Compound; Symmetry; Theory; net spin moment [μB per atom]
LaCuSi; P-6m2; r²SCAN; 0.00
nickel zirconium tin oxide NiZrSnO6; No. 33; r2SCAN+U+rVV10; 0.00
strontium cobalt niobium nitride Sr3CoNbN4; No. 14; r²SCAN; 0.00
GeIrO3; No. 164; r²SCAN; 0.00